Simulation summary

DFT-PBEsol run on Ru2Cu7Al3 (space group I-4m2), +3% biaxial strain in the (001) plane, other dimensions held finished: net magnetization = 0.04 Bohr magnetons per atom
DFT (LDA) run on Sr2RuAlO6 (space group Fm-3m) (remark: not the ground state) finished: net magnetization = 0.19 Bohr magnetons per atom
SOGGA11 run on C14H8CuN6O2 (space group P-1), at 3 GPa finished: net magnetization = 0.03 Bohr magnetons per atom
DFT-r2SCAN run on VTaCoSi2 (space group I-4m2) finished: net magnetization = 0.83 Bohr magnetons per atom
DFT-r2SCAN run on Co3Ni2Cu (space group P4mm) finished: net magnetization = 1.14 Bohr magnetons per atom
DFT-HSE06 run on Ru3CoAgAl4 (space group Fmm2) finished: net magnetization = 0.33 Bohr magnetons per atom
DFT-r2SCAN run on YCrFeCoC (space group Pmmm), -4.5% equibiaxial strain in (001) finished: net magnetization = 0.76 Bohr magnetons per atom
DFT-r2SCAN run on NiF3 (space group Pm-3m), cell parameters taken from TiF3 finished: net magnetization = 0.35 Bohr magnetons per atom
DFT-r2SCAN run on GdAu2Li (space group Fm-3m) finished: net magnetization = 1.90 Bohr magnetons per atom
HISS run on MnRu5Sn6 (space group C2/m) finished: net magnetization = 0.64 Bohr magnetons per atom
DFT-r2SCAN run on MnCoPd2Ni2 (space group P2/m), ε_[010] = -1.5%, uniaxial finished: net magnetization = 1.29 Bohr magnetons per atom
DFT-r2SCAN run on MgNi6Ga (space group P4/mmm) finished: net magnetization = 0.29 Bohr magnetons per atom
DFT (LDA) run on MnAuSe4 (space group P2/m), uud state finished: net magnetization = 0.11 Bohr magnetons per atom
DFT-PBEsol run on Co5NiAl6 (space group Cmmm), cell parameters taken from Ru5NiAl6 finished: net magnetization = 0.12 Bohr magnetons per atom
MGGAC run on RuRhCo6 (space group Pmm2) finished: net magnetization = 1.48 Bohr magnetons per atom
DFT-r2SCAN run on PtCo2PdNi4 (space group Pmmm), +1% uniaxial strain along [100], other dimensions held (remark: doubtful: the cells may be in different spin or electronic states, so their differences needn't come from the stated change) finished: net magnetization = 0.98 Bohr magnetons per atom
DFT-HSE06 run on ReTe2 (space group P-6m2), on the lattice of WTe2 (remark: doubtful) finished: net magnetization = 0.33 Bohr magnetons per atom
HISS run on FeCoPtAu5 (space group Pmm2) finished: net magnetization = 0.78 Bohr magnetons per atom
DFT-r2SCAN run on Mn3FeCo2Ni6 (space group Pmm2), +1% equibiaxial strain in (001) (remark: doubtful: it relaxed to a cell whose proportions differ from the given one's by over 8%) finished: net magnetization = 1.82 Bohr magnetons per atom
DFT (LDA) run on HfZrVTe6 (space group R3) finished: net magnetization = 0.16 Bohr magnetons per atom
DFT-PBEsol run on FeCoB2 (space group P1) finished: net magnetization = 0.18 Bohr magnetons per atom
DFT-PBEsol run on Ti2CoAl5 (space group P4/mmm), at 1.5 GPa finished: net magnetization = 0.10 Bohr magnetons per atom
MS-B86bl run on hexagonal USi2, +3% biaxial strain in (10-10), no Poisson relaxation finished: net magnetization = 0.66 Bohr magnetons per atom
MS-B86bl run on ScFe5 (space group P6/mmm), +4.5% shear strain between [1-100] and [11-20] finished: net magnetization = 1.83 Bohr magnetons per atom